MgYCoCu3 in R3m by DFT (r2SCAN) -> density 6.760 g/cm³, mean distance to the nearest neighbour 2.627 Å, lattice constant a 4.985 Å, lattice constant c 12.43 Å, mean distance from Cu to its 6 nearest neighbours 2.502 Å, mean distance from Co to its 6 nearest neighbours 2.522 Å
orthorhombic La₄Y₄Sn₃GeO₂ in Amm2 by DFT (r2SCAN) -> density 6.176 g/cm³, mean distance to the nearest neighbour 2.764 Å, lattice constant a 6.588 Å, lattice constant b 6.589 Å, lattice constant c 17.00 Å, mean distance from Sn to its 9 nearest neighbours 3.314 Å